Computed values

When acac adlayer on mixed Co/Si-terminated CoSi(100) (1.56 nm² cell, acac: acetylacetonate) is calculated with rev-vdW-DF2, the work function (0.6 per nm²) is 4.38 eV, the mean Bader charge per adsorbate (0.6 per nm²) is -1.43 e, the work function (1.3 per nm²) is 4.11 eV, the mean Bader charge per adsorbate (1.3 per nm²) is -1.46 e, the work function (1.9 per nm²) is 3.97 eV and the mean Bader charge per adsorbate (1.9 per nm²) is -1.53 e.

When C2H6 adsorbed on Ir(111), with a quarter layer of O in fcc hollows (2×2) (coverage 0.98 per nm², intact) is calculated with vdW-DF2 (remark: not checked against measurements), the adsorption energy (negative if bound) is -0.28 eV.

When an O atom (bonded to 1 In and 2 Ga at 1.83 to 2.24 Å) in amorphous InGaZnO4 (defect-free, quenched sample 8) is calculated with LAK on r²SCAN geometries (remark: such values missed their lab check; a learned potential made the glass), the quadrupole coupling C_Q of ¹⁷O is 4.32 MHz.

When a silicon–oxygen divacancy in α-quartz silicon dioxide (charge -1, spin 1/2, about C1 symmetry, nucleus: O with 2 Si at 1.67 Å, part of the defect, 2.77 Å from the atom with the most spin) is calculated with r²SCAN on HSE06 geometries (remark: in a test radical the isotropic part was over 25% off the all-electron value), the isotropic ¹⁷O hyperfine coupling a is 1.48 MHz and the axial ¹⁷O hyperfine coupling b (A∥ = a + 2b) is -0.20 MHz.

When FeB-type titanium monosilicide ((011) single crystal, transport along [01-1], fully diffuse surface scattering (p = 0)) is calculated with r²SCAN + a Boltzmann size-effect model (remark: not checked against measurements; its bulk resistivity comes from a calculation that missed its lab check), the square-wire resistivity at 295 K (5 nm wide) is 81.0 μΩ cm, the square-wire resistivity at 295 K (10 nm wide) is 50.5 μΩ cm and the square-wire resistivity at 295 K (20 nm wide) is 35.0 μΩ cm.

When Ti2PbC in P63/mmc is calculated with r2SCAN (remark: not checked against measurements), the squared Drude plasma energy (along a) is 26.6 eV² and the squared Drude plasma energy (along c) is 7.16 eV².

When the Si–Kr pair (neutral atoms, isolated) (spin treatment: unrestricted, state: lowest found) is calculated with scalar-relativistic r²SCAN, the net number of unpaired spins (0.2 Å apart) is 0.00, the net number of unpaired spins (0.25 Å apart) is 4, the net number of unpaired spins (0.3 Å apart) is 4, the net number of unpaired spins (0.35 Å apart) is 4, the net number of unpaired spins (0.4 Å apart) is 4 and the net number of unpaired spins (0.45 Å apart) is 4.

We ran RPBE on r²SCAN geometries on Mo diffusing by the vacancy mechanism in Ti2N (dititanium nitride) in P42/mnm (occupying the Ti lattice site, associated with a missing Ti atom) (remark: not checked against measurements; activation energies built on it missed their lab check) and found that its migration barrier (in all three dimensions) is 3.05 eV and its top of the highest hop in which the guest moves (above the lowest guest-vacancy pair) is 3.05 eV.

We ran r²SCAN+rVV10 on a perovskite (CaTiO3)_8 cell with Al occupying 1 and Ta occupying 1 of the Ti positions (most stable ordering identified (P-1), optimized at zero stress) (remark: not checked against measurements) and found that its effective coordination number of Ti is 6, its largest displacement of Ti from its ideal site is 0.00 Å, its mean bond length of Al is 1.915 Å, its shortest bond of Al is 1.908 Å, its effective coordination number of Al is 6 and its largest displacement of Al from its ideal site is 0.00 Å.

We ran optB88-vdW//rev-vdW-DF2 on the reaction CH3C(CH)CH2* → CH3C(CH)CH* + H* on N-terminated ε-TaN(10-11) (remark: the same calculation in rev-vdW-DF2 missed its lab check) and found that its activation barrier from the adsorbed reactant is 0.61 eV.

When the reaction O-H* + Mo(PhEt)2 → O-Mo(PhEt)(PhEt·H)* (Mo(PhEt)2 = bis(ethylbenzene)molybdenum) at a full inhibitor layer of butylphosphonic acid (bound by BuPO3H2 + OH* → PC4H10O3* + H2O; 5.4 per nm²), less one molecule per cell, on a-Al2O3 (7.2 OH/nm²) (in-plane cell area 1.11 nm², pressure of the gas 10 Pa) is calculated with transition-state theory on HSE06-D3(BJ)//r²SCAN+rVV10 (remark: not checked against measurements; crowded by its periodic images; from a constrained structure, not a true saddle; one patch of a glass that a learned potential made; the final products' energy is unknown; the reference layer relaxed to a lower form; the slab has a lower form; with estimated vibrations), the log10 of the net rate per site in s⁻¹, ignoring competing reactions (150 °C) is -97.7, the log10 of the net rate per site in s⁻¹, ignoring competing reactions (250 °C) is -79.5 and the log10 of the net rate per site in s⁻¹, ignoring competing reactions (350 °C) is -67.1.

We ran ωB97M-V/SMD//B3LYP-D4 with no outer waters on CO3²⁻ binding to [Al(H2O)6]³⁺ in water to give [Al(HCO3)(OH)(H2O)4]⁺ with release of H2O (ligand, in any protonation state: carbonate) (remark: this method missed its lab check; the method's mean absolute error on like measurements is 8.1 log units) and found that its log10 of the binding constant at 25 °C is 29.5 and its standard Gibbs energy of reaction at 25 °C is -168.1 kJ/mol.